DFT results

Compound & Space group & Theory & Formation energy [eV/atom] \\
\hline
Ba$_{3}$BiMnF$_{5}$ & R$\bar{3}$m & r2SCAN+U & -3.2 \\
PtSeS & Pc & r2SCAN+rVV10 & -0.3 \\